crystal, symmetry, system, functional, remark, result
RuNi3InSi7, P1, close pair, rev-vdW-DF2, doubtful: it includes the strain energy of another functional's geometry, energy change ΔE on forming the pair from isolated defects -0.311 eV
ordered MgPbTe₀.₇₅S₀.₂₅Se, P1, -, r2SCANh, doubtful: it includes the strain energy of another functional's geometry, "E_mix (ref. MgPbSSe and MgPbTeSe, both C2/m) 7.358 meV per atom"
Ca₂MnBr₆, -, "sulfur dopant on a bromine site (S_Br) (next to 2 Ca and 1 Mn) in a sheet, 1 of 18 replaced", r²SCAN, doubtful, VBM depth below vacuum 6.9 eV
SrZnSb2, Pnma, "(010) surface, 10.9 Å film", GGA-PBEsol, -, E_vac − E_F 4.0 eV